First-principles data

At the r2SCAN+rVV10, from the optical spectrum level, Ca3Ga2Ge (space group Cmcm) shows a Drude plasma energy ħω_p of 3.00 eV. According to r2SCAN, from the optical spectrum, AgSnSb3Te3 (space group R3m) (wavelength: 633, thickness: 10) has a Drude plasma energy ħω_p of 2.39 eV. According to r2SCAN+rVV10, from the optical spectrum, Hf3ZnN (space group Cmcm) has a Drude plasma energy ħω_p of 3.92 eV. According to r2SCAN, from the optical spectrum, Ti5Tc2Zn (space group P4/mmm) (wavelength: 633, thickness: 10) has a Drude plasma energy ħω_p of 3.79 eV. According to r2SCAN+rVV10, from the optical spectrum, BaAs (space group Fm-3m) has a Drude plasma energy ħω_p of 3.16 eV. According to r2SCAN+rVV10, from the optical spectrum, CaTlP (space group P4/nmm) has a Drude plasma energy ħω_p of 3.03 eV. According to r2SCAN, from the optical spectrum, NiAs-type TiSe has a Drude plasma energy ħω_p of 2.07 eV. According to r2SCAN+rVV10, from the optical spectrum, YHCl (space group R-3m) has a Drude plasma energy ħω_p of 1.50 eV. According to r2SCAN, from the optical spectrum, Sr2Ir5B4 (space group Fmmm) has a Drude plasma energy ħω_p of 3.44 eV. According to r2SCAN+rVV10, from the optical spectrum, Li2Ti2CO2 (space group R-3m) has a Drude plasma energy ħω_p of 4.13 eV. At the r2SCAN, from the optical spectrum level, Pd6As (space group P4/mmm) shows a Drude plasma energy ħω_p of 4.76 eV. At the r2SCAN+rVV10, from the optical spectrum level, NaSnF (space group P4/mmm) shows a Drude plasma energy ħω_p of 6.54 eV. At the r2SCAN, from the optical spectrum level, Li3MgPd2Ge2 (space group P-4m2) shows a Drude plasma energy ħω_p of 6.78 eV. At the r2SCAN, from the optical spectrum level, Mg3Ag (space group Fm-3m) shows a Drude plasma energy ħω_p of 7.15 eV. According to r2SCAN, from the optical spectrum, K3NaB3N3 (space group P3) has a Drude plasma energy ħω_p of 3.49 eV. According to r2SCAN, from the optical spectrum, AuO2 (space group P42/mnm) has a Drude plasma energy ħω_p of 5.04 eV. According to r2SCAN, from the optical spectrum, Sc2Hf3Ti7N12 (space group P4/mmm) has a Drude plasma energy ħω_p of 6.38 eV. At the r2SCAN, from the optical spectrum level, SrAgCl (space group P4/nmm) shows a Drude plasma energy ħω_p of 2.62 eV. At the r2SCAN, from the optical spectrum level, Chevrel phase LuMo6S8 shows a Drude plasma energy ħω_p of 1.50 eV. At the r2SCAN, from the optical spectrum level, Th2SiP (space group R-3m) shows a Drude plasma energy ħω_p of 4.11 eV. According to r2SCAN, from the optical spectrum, SrMgSn3 (space group I4mm) has a Drude plasma energy ħω_p of 5.47 eV. At the r2SCAN, from the optical spectrum level, Ca4MgTl5 (space group P4/mmm) shows a Drude plasma energy ħω_p of 6.23 eV. According to r2SCAN, from the optical spectrum, Ac2IrTl4In4 (space group P4/mmm) (wavelength: 633, thickness: 10) has a Drude plasma energy ħω_p of 4.19 eV. At the r2SCAN+rVV10, from the optical spectrum level, Na2SbBr4 (space group I4/mmm) shows a Drude plasma energy ħω_p of 3.88 eV.